Calculated properties

When an O atom (of a hydroxyl; neighbours Ga at 1.81 Å (which has 4 O), Zn at 1.96 Å (4 O); H at 1.034 Å; 1.03 Å from the defect) at interstitial H (charge +1; as a hydroxyl; nearest metals Ga at 2.2 Å, Zn at 2.3 Å, Zn at 2.4 Å, In at 3.1 Å and Ga at 3.1 Å) in low-density non-crystalline InGaZnO₄ (mass density 4.75 g/cm³) (broadened by 1 eV, energy scale aligned to the experimental peak of ZnO) is calculated with LAK with a full core hole on r2SCAN geometries (remark: not checked against measurements; a learned potential made the glass; includes a lasting rearrangement of the glass), the O K-edge σ_abs at peak 1 of 3 is 0.99 Mb, the peak absorption cross section at the oxygen K edge (2nd peak out of 3) is 0.92 Mb and the σ_abs at the 3rd of 3 O K-edge peaks is 1.12 Mb.